DFT results

r²SCAN run on indium phosphide, Cd substitutional on In next to P on the In site, C1-symmetric defect with net charge -1 finished: ⟨d(P–P)⟩ over 3 P neighbors of the defect P (64-site cell, single k-point) = 2.255 Å, total magnetic moment (spin contribution) = 0 μB